Within HSE06, a neutral $\mathrm{v_{Sr}}$ center in SrLa$_{2}$Ag (P4mm) (32 atoms per supercell) is found to have a mean density of states in a window of roughly ±0.4 eV centred on E$_{F}$ of 0.955 states/eV per atom.

Within HSE06, Te substituting for Se (next to 4 Sr and 2 Y) in Sr4YSe5 (I4/m) (1 in 15) is found to have an energy of substitution of 0.81 eV.

TaNbWMo$_{3}$ (P2$_{1}$/m) was studied in SevenNet-l3i5 (machine-learned potential) (remark: without LO-TO splitting), where its top zone-centre optical mode equals 212 1/cm.

An isolated sheet of Hf$_{3}$Ti$_{2}$S$_{10}$ (C2/m) (1-layer-thick film) was studied in LDA, where its valence band maximum below the vacuum level equals 6.31 eV.

Within HSE06, MgSc$_{2}$Zn (P4/mmm) is found to have a computed E$_{gap}$ of 0.00 eV.

Within r2SCAN, In3S4 (Fd-3m) is found to have a mean density of states in a window of roughly ±0.4 eV centred on E$_{F}$ of 0.329 states/eV per atom, a Voigt–Reuss–Hill shear modulus of 10.64 GPa, a Hill Young's modulus E$_{H}$ of 30.23 GPa, a second-order elastic constant C$_{11}$ of 70.48 GPa, a second-order elastic constant C$_{12}$ of 59.69 GPa and a second-order elastic constant C$_{44}$ of 16.73 GPa.

Rh2Pd (P-3m1) was studied in TASK, where its mean density of states in a window of roughly ±0.2 eV centred on E$_{F}$ equals 1.556 states/eV per atom and its average Fermi velocity equals 3.784 10⁵ m/s.

Y$_{4}$Co$_{4}$InGa (P4/m) was studied in PET-OMat-S (machine-learned potential), where its Voigt–Reuss–Hill shear modulus equals 34.52 GPa, its Hill Young's modulus E$_{H}$ equals 90.84 GPa, its highest Γ-point phonon frequency of the simulation cell equals 242.2 1/cm, its mixing enthalpy with respect to P4/mbm Y$_{2}$Co$_{2}$In and P4/mbm Y$_{2}$Co$_{2}$Ga equals 0.485 meV per atom, its ν (Hill average) equals 0.316 and its aggregate compressional wave velocity V$_{P}$ equals 4.378 km/s.

La5P4S (I4/mmm) was studied in SevenNet-0 (machine-learned potential), where its Voigt–Reuss–Hill shear modulus equals 31.08 GPa, its Hill Young's modulus E$_{H}$ equals 81.26 GPa, its second-order elastic constant C$_{11}$ equals 107.8 GPa, its second-order elastic constant C$_{12}$ equals 63.18 GPa, its second-order elastic constant C$_{13}$ equals 38.07 GPa and its second-order elastic constant C$_{33}$ equals 137.9 GPa.

A neutral $\mathrm{Te_{i}}$ center in As$_{2}$Te$_{5}$ (C2/m) (35-atom simulation cell, Te-rich chemical potentials) was studied in LDA (remark: doubtful: it includes the strain energy of another functional's geometry), where its formation enthalpy equals 0.81 eV.

the Pt$_{2}$CuGa(100) surface (I4/mmm) (4.0 Å thin film) was studied in r2SCAN+SOC (remark: doubtful), where its mean density of states in a window of roughly ±0.2 eV centred on E$_{F}$ equals 0.468 states/eV per atom.

A neutral $\mathrm{v_{Zn}}$ center in Mo$_{2}$ZnO$_{4}$ (P-1) (42-atom supercell, elemental reference states) was studied in HSE06 (remark: doubtful: it includes the strain energy of another functional's geometry), where its formation enthalpy equals 0.10 eV.